First-principles data

When a two-dimensional structure of TaS₂ (+2.4% uniaxial strain in its plane, at right angles to a shortest lattice vector, other dimensions held) is calculated with WC, the workfunction is 6.08 eV.

When SnCu₄GeTe₆ (Cm) (-1% uniaxial strain along [010]) is calculated with PET-OMat-S (machine-learned potential), the volume per atom is 28.4 Å³ per atom.

We ran LDA on 2H-TaTe₂ (P6₃/mmc) and found that its average DOS within approximately ±0.2 eV of the Fermi level is 0.924 states/eV per atom.

We ran HSE06 on SnSbSe₂ (P2₁/m) (-1.5% biaxial strain in the (001) plane) and found that its calculated bandgap is 0.00 eV.

When AsFCl₂ (Cm) (at 1 GPa) is calculated with r²SCAN+D3(BJ) (remark: doubtful: it relaxed to a cell whose proportions differ from the given one's by over 8%), the hole conductivity effective mass (directional harmonic mean) is 1.368 m_e.

We ran BEEF-vdW on Co₃MoSiGe₃ (P1) (at 2.5 GPa) and found that its calculated bandgap is 0.00 eV.

We ran r2SCAN on AgGaKFrCl₆ (F4̄3m) (on the lattice of FrKScAgCl6) and found that its median photon energy hν for optical transitions is 9.182 eV.

Experiment gives MoSrO4 (I41/a) a formation enthalpy of -1559 kJ/mol (tetragonal). When scheelite-type MoSrO₄ is calculated with r²SCAN+rVV10, the formation energy is -2.81 eV/atom.